When the reaction NiCp2(g) + 43/4 O2(g) → Ni(s) + 10 CO2(g) + 7/2 H2(g) + 3/2 H2O(g) is calculated with ωB97M(2) with measured sublimation enthalpies (remark: the same calculation in ωB97M-V missed its lab check), the reaction enthalpy at 298 K is -46.39 eV.

When a freestanding Hf0.5Zr0.5O2 membrane with (100) faces and 8 cation layers, derived from the tetragonal P42/nmc polymorph (indexed on a 3.6 × 3.6 × 5.2 Å cell, Hf and Zr in alternate planes, bare) is calculated with r²SCAN+rVV10 (remark: not checked against measurements; it may have no barrier to the lower form; only metastable), the spacing between cation layers 1 and 2 (counted from the surface, mean of both faces) is 1.514 Å, the spacing between cation layers 2 and 3 (counted from the surface, mean of both faces) is 1.948 Å, the spacing between cation layers 3 and 4 (counted from the surface, mean of both faces) is 1.744 Å and the spacing between cation layers 4 and 5 (counted from the surface, mean of both faces) is 1.831 Å.

We ran rev-vdW-DF2 on Sc(acac)3 adsorbed on Al/Sc-terminated Al3Sc(111) precovered with 6.9 H per nm² (2.03 nm² cell, acac: acetylacetonate) (remark: the search may have missed a lower arrangement of the layer) and found that its shortest bond from adsorbate Sc to surface Al is 3.09 Å, its shortest bond from adsorbate C to surface Sc is 2.46 Å, its shortest bond from adsorbate O to surface Al is 1.87 Å, its shortest bond from adsorbate C to surface Al is 2.14 Å, its shortest bond from adsorbate O to surface Sc is 2.24 Å and its longest C-C bond length within the adsorbate is 1.53 Å.

We ran r²SCAN on a free-standing 1.06 nm thick (110) film of AlOs [Pm-3m] (5 atomic layers) and found that its density of states at the Fermi level is 0.926 states/(eV atom).

We ran PW6B95-D3(BJ)//ωB97X-D3(BJ) on the pre-reactive complex for the protonolysis reaction WOF4 + CH3SH → WO(CH3S)F3 + HF in the gas phase (singlet) (remark: not checked against measurements) and found that its enthalpy at 298 K relative to the separated reactants is -63.7 kJ/mol.

We ran LAK on r²SCAN geometries on a Zn atom (bonded to 4 O and 1 H; to 4 O without the defect; 1.80 Å from the defect) at an O vacancy holding one H (charge +1; as H on metal; the missing O was bonded to 2 In and 1 Zn; nearest metals Zn at 1.8 Å, In at 2.1 Å, In at 2.6 Å, In at 3.7 Å and Zn at 3.8 Å) in amorphous In-Zn oxide (In:Zn = 2:1) (remark: such values missed their lab check; a learned potential made the glass; includes a lasting rearrangement of the glass) and found that its quadrupole coupling C_Q of ⁶⁷Zn is 19.7 MHz.

When EtSH adsorbed on bare Si(111), with adatoms and rest atoms (2×2) (coverage 0.65 per nm², intact) is calculated with rev-vdW-DF2//r²SCAN+rVV10 (remark: the same calculation in r2SCAN+rVV10 missed its lab check; at best metastable, as a reacted form is lower in r2SCAN+rVV10), the adsorption energy (negative if bound) is -0.68 eV.

We ran r²SCAN+rVV10 on a gain peak (mostly the umbrella of CH3 bonded to In) in the infrared difference spectrum (after less before, reacting groups only, field normal to the surface, 20 cm-1 line width) of the step O-H* + InMe3 → O-InMe2* + CH4 on hydroxylated monoclinic HfO2(-111) slab carrying 2.3 bridging and 2.3 terminal OH groups per square nanometer (1.3 nm² cell) (remark: such values missed their lab check in r2SCAN+rVV10; noisy force constants; the product may have lower forms) and found that its harmonic wavenumber is 1185 cm-1.